DFT results

a shorted metal-ferroelectric-metal structure of Pca2_1 ZrO₂(001) with Ti-terminated TiN(111) as top and bottom electrodes (8 cation planes thick, rock-salt TiN strained to fit the film, abrupt single-domain model, polarization counted from cubic fluorite, with 1/2 O removed for each outermost cation at its top interface, at the top electrode) was studied in PBEsol with a finer k-mesh on r2SCAN+rVV10 geometries (remark: the same calculation in r2SCAN+rVV10 missed its lab check; a band edge is near the Fermi level in r2SCAN+rVV10, so carriers may spill into the film; electrons in the film probably pin an interface's barrier; includes any change in the interface's bonding), where its change in electron Schottky barrier height on polarization reversal (P away from minus toward the electrode) equals 0.46 eV. Within PBEsol with a finer k-mesh on r2SCAN+rVV10 geometries, a wurtzite Al₀.₆₇Sc₀.₃₃N(0001) thin-film capacitor with its top and bottom Pt(111) electrodes shorted together (8 cation planes thick, ordered alloy with zigzag chains of the rarer cation, fcc Pt strained to fit the film, single domain, with In in place of all the outermost cations at its top interface, at the top electrode) (remark: the same calculation in r2SCAN+rVV10 missed its lab check; a band edge is near the Fermi level in r2SCAN+rVV10, so carriers may spill into the film; an interface reacted; includes any change in the interface's bonding) is found to have a change in electron Schottky barrier height on polarization reversal (P away from minus toward the electrode) of -0.77 eV. Within TASK on r2SCAN+rVV10 geometries, a wurtzite AlN(0001) film sandwiched between Ti-terminated TiN(111) electrodes under short-circuit conditions (8 cation planes thick, rock-salt TiN strained to fit the film, abrupt single-domain model, with 1/3 N added for each outermost cation at its top interface, at the top electrode) (remark: the same calculation in r2SCAN+rVV10 missed its lab check; includes any change in the interface's bonding) is found to have a change in electron Schottky barrier height on polarization reversal (P away from minus toward the electrode) of -0.03 eV. a shorted metal-ferroelectric-metal structure of Pca2_1 HfO₂(111) with Ru(0001) as top and bottom electrodes (6 cation planes thick, hcp Ru strained to fit the film, abrupt single-domain model, polarization counted from cubic fluorite, with 1/2 O removed and 1/2 F added for each outermost cation at its top interface, at the bottom electrode) was studied in RPBE on r2SCAN+rVV10 geometries (remark: the same calculation in r2SCAN+rVV10 missed its lab check; includes any change in the interface's bonding), where its change in electron Schottky barrier height on polarization reversal (P away from minus toward the electrode) equals -0.25 eV. a shorted metal-ferroelectric-metal structure of Pca2_1 Hf₀.₅Zr₀.₅O₂(001) with Mo(110) as top and bottom electrodes (8 cation planes thick, ordered alloy, bcc Mo strained to fit the film, abrupt single-domain model, polarization counted from cubic fluorite, with W in place of the metal of the electrode's first plane at its top interface, at the top electrode) was studied in PBEsol with a finer k-mesh on r2SCAN+rVV10 geometries (remark: the same calculation in r2SCAN+rVV10 missed its lab check; includes any change in the interface's bonding), where its change in electron Schottky barrier height on polarization reversal (P away from minus toward the electrode) equals -0.46 eV. a shorted metal-ferroelectric-metal structure of Pca2_1 Hf₀.₅Zr₀.₅O₂(111) with Ru(0001) as top and bottom electrodes (6 cation planes thick, ordered alloy, hcp Ru strained to fit the film, abrupt single-domain model, polarization counted from cubic fluorite, with Mo in place of the metal of the electrode's first plane at its top interface, at the bottom electrode) was studied in LDA on r2SCAN+rVV10 geometries (remark: the same calculation in r2SCAN+rVV10 missed its lab check; includes any change in the interface's bonding), where its change in electron Schottky barrier height on polarization reversal (P away from minus toward the electrode) equals -0.25 eV. Within LDA on r2SCAN+rVV10 geometries, a shorted metal-ferroelectric-metal structure of Pca2_1 Hf₀.₅Zr₀.₅O₂(001) with Ti-terminated TiN(111) as top and bottom electrodes (8 cation planes thick, ordered alloy, rock-salt TiN strained to fit the film, single domain, polarization counted from cubic fluorite, with Si in place of all the outermost cations at its top interface, at the bottom electrode) (remark: the same calculation in r2SCAN+rVV10 missed its lab check; an interface reacted; includes any change in the interface's bonding) is found to have a change in electron Schottky barrier height on polarization reversal (P away from minus toward the electrode) of 0.46 eV. Within spin-polarized r2SCAN+rVV10 on geometries relaxed without spin, a short-circuited LaNiO₃(001)/ZrO₂(001)/LaNiO₃(001) capacitor with a polar Pca2_1 film and NiO₂-terminated electrodes (thickness 8 cation planes, electrode cubic perovskite LaNiO₃ matched to the film lattice, ideal abrupt monodomain model, polarization measured from the cubic fluorite reference) (remark: the same calculation in r2SCAN+rVV10 missed its lab check; the electrode is strained by up to 5.7%; an electrode reconstructed; sensitive to spin; carriers spilled into the film in r2SCAN+rVV10, so barriers and fields reflect a pinned band edge, not the interface; includes any change in the interface's bonding) is found to have a change in electron Schottky barrier height on polarization reversal (P away from minus toward the electrode) of 0.07 eV. Within r2SCAN+rVV10, a shorted capacitor of wurtzite Al0.67Sc0.33N (0001) between VN(001) electrodes (8 cation planes thick, ordered alloy with zigzag chains of the rarer cation, rock-salt VN strained to fit the film, abrupt single-domain model) (remark: this method missed its lab check; sensitive to spin; includes any change in the interface's bonding) is found to have a change in electron Schottky barrier height on polarization reversal (P away from minus toward the electrode) of 0.81 eV and an effective screening length λ_eff of 0.037 Å.